Simulation summary

With r2SCAN, we obtain for La6Al2SiS14 (space group #143) an energy above hull of 0.0 meV/atom, a cohesive energy of 5.41 eV/atom and a density of 4.19 g/cm³.
With r2SCAN, we obtain for henmilite (Ca2Cu[B(OH)4]2(OH)4) (space group #2) an energy above hull of 7 meV/atom, a cohesive energy of 4.50 eV/atom and a density of 2.52 g/cm³. In experiments on Ca2Cu[B(OH)4]2(OH)4 (P-1), the density is 2.523 g/cm³ (henmilite, X-ray density, X-ray diffraction).